Within HSE06 on r2SCAN+rVV10 geometries, TiO₂:Al,H (rutile, 2 Al_Ti + 2 H_i in 8 f.u.) (lowest arrangement found, stress-free, space group P1) (remark: not checked against measurements) is found to have a calculated electronic band gap of 4.03 eV.